Calculated properties

Q: What does r2SCAN give for Nb3Co3Be2P (P-62m)?
A: The formation energy per atom is -0.40 eV/atom.

Q: What does PBE give for Mg₅B₁₄ (P6/mmm)?
A: The compression modulus is 162 GPa.

Task: estimate the r2SCAN result for Pb₂MnF₆ (C2/m).
Answer: mean atomic volume 14.9 Å3/atom

Q: What does r2SCAN give for TiTaMo (I4mm)?
A: The magnetic moment per atom is 0.00 Bohr magnetons per atom.

Q: What does r2SCAN give for RuPt₂Al₃ (P3̄m1)?
A: The formation energy per atom is -0.94 eV/atom.

Q: What does r2SCAN give for KBaTa₂O₆ (Fm3̄m)?
A: The magnetic moment per atom is 0.00 Bohr magnetons per atom.

Q: What does r2SCAN+rVV10 give for BaHgSn (P6₃mc)?
A: The theoretical density is 7.59 g/cc, the cohesive energy E_c is 2.86 eV/atom and the electronic density of states at the Fermi level N(E_F) is 0.08 per eV per atom.

Q: What does r2SCAN give for EuCoAl₃Si (Cmcm)?
A: The formation energy per atom is -0.39 eV/atom.

Task: estimate the r2SCAN+rVV10 result for Mg₃As₂Cl₁₂ (P3).
Answer: mean atomic volume 25.8 Å3/atom

Q: What does r2SCAN+rVV10 give for MnV₃O₆ (R3)?
A: The theoretical density is 5.05 g/cc, the E_hull (compound itself excluded from the hull) is 12 meV atom⁻¹, the cohesive energy E_c is 6.10 eV/atom and the electronic density of states at the Fermi level N(E_F) is 0.45 per eV per atom.

Task: estimate the r2SCAN result for CrNiSi (Cmcm).
Answer: highest magnetic moment on any atom 3.05 μB, spontaneous magnetization 0.00 T, modulus of the electron spin polarization P(E_F) 0.0 % and energy gain of the FM state over the most stable alternative spin configuration -350 meV per magnetic atom

When Rb2SeCl6 (Fm-3m) is measured, the density is 3.07 g/cm³ (cubic I1_1).
Task: estimate the r2SCAN result for Rb2SeCl6 (Fm-3m).
Answer: theoretical density 3.00 g/cc, E_hull (compound itself excluded from the hull) -90 meV atom⁻¹ and cohesive energy E_c 2.64 eV/atom

In the lab, BiTaO4 (phase not stated) shows a density of 9.149 g/cm³ (from XRD lattice parameters).
Task: estimate the r2SCAN result for BiTaO₄ (bismuth tantalate) (P2/c).
Answer: theoretical density 9.43 g/cc and cohesive energy E_c 6.00 eV/atom

Task: estimate the r2SCAN+U result for LaNiO₃ (Pnma).
Answer: formation energy per atom -2.48 eV/atom

Task: estimate the r2SCAN result for CaBe₂(BO₃)₂ (P1̄).
Answer: mean atomic volume 9.5 Å3/atom

Q: What does r2SCAN give for Ca₅Ti₃F₁₆ (F222) (remark: the magnetic order is undecided)?
A: The highest magnetic moment on any atom is 1.48 μB and the spontaneous magnetization is 0.23 T.

Q: What does r2SCAN give for Na₂NiF₄ (P2₁/c)?
A: The formation energy per atom is -2.67 eV/atom.

Task: estimate the PBE force theorem result for Mn₄O₅ (P2₁/m) (transition: Curie).
Answer: Weiss constant θ from force-theorem J_ij -954 K

Task: estimate the HSE06 result for Cd₂SiS₄ (I4̄2m).
Answer: calculated VBM–CBM gap 3.20 eV

Q: What does HSE06 give for SrAuSb (P6₃/mmc)?
A: The formation energy per atom is -0.98 eV/atom.

Task: estimate the r2SCAN result for Fe₅Co₈Ge₃ (Pm3̄m).
Answer: mean atomic volume 11.6 Å3/atom

Task: estimate the PBEsol result for KTiF₅ (I2₁2₁2₁).
Answer: calculated smallest direct gap 4.78 eV

Measurements on MoO2(OH)2 (phase not stated) find a density of 3.112 g/cm³.
Q: What does r2SCAN+D4 give for MoO₂(OH)₂ (Cmc2₁)?
A: The theoretical density is 3.72 g/cc.

Task: estimate the r2SCAN+rVV10 result for Li₅CrI₈ (Cmmm).
Answer: mean atomic volume 29.1 Å3/atom

Task: estimate the PBEsol+DMFT at 600 K result for KLaBiFeO₆ (C2/c) (double counting: following, kelvin: 600).
Answer: magnetic-ion share of the DMFT DOS at the gap edge where that share is smaller (0 if gapless or if a wide band sets the gap) 1 %

Task: estimate the r2SCAN+rVV10 result for Sr₃Sc₂O₅Cl₂ (I4/mmm).
Answer: theoretical density 4.25 g/cc, E_hull (compound itself excluded from the hull) -2 meV atom⁻¹ and cohesive energy E_c 6.03 eV/atom

Task: estimate the r2SCAN+D4 result for C₂H₃N₂Br₂ (P1̄).
Answer: magnetic moment per atom 0.00 Bohr magnetons per atom

Task: estimate the r2SCAN result for Hg₂RhTaO₆ (C2).
Answer: mean atomic volume 14.0 Å3/atom

Q: What does PBE give for YMgAl (P6̄2m)?
A: The magnetic moment per atom is 0.00 Bohr magnetons per atom.

Task: estimate the HSE06 result for ZnAlSbTe (Pmn2₁).
Answer: calculated VBM–CBM gap 2.18 eV

Q: What does r2SCAN give for LiV2Cl6 (P-31c)?
A: The calculated VBM–CBM gap is 0.00 eV.

Q: What does r2SCAN give for NaTiNSe (Pmmn)?
A: The formation energy per atom is -1.46 eV/atom.